When the point defect Zn_{Mo} in 2H-MoSe₂ is calculated with DD-RSH-CAM, the distance from the Zn atom to its nearest neighbour, Se (charge -2) is 2.57 Å and the displacement of the Zn atom from the lattice site (charge -2) is 0.08 Å.